Calculated properties

1. CrHfCN in P4/mmm, Si on the C site, on 1 of 8 sublattice sites: r2SCAN density of states within about 0.4 eV of the Fermi level 0.177 states/eV per atom, net spin moment of the cell 0.001 μB, largest spin moment on one atom 2.702 μB
2. Ti2Ta2AlC3 in P3m1, O on the C site (site 4 of 6), O doping level: 16.7%: WC density of states within about 0.4 eV of the Fermi level 0.354 states/eV per atom
3. Cu2HgSnS2Te2 in Fmm2: AM05 density of states within about 0.4 eV of the Fermi level 0.152 states/eV per atom
4. Sr3Mg2In9 in C2/m: HSE06 density of states within about 0.4 eV of the Fermi level 0.342 states/eV per atom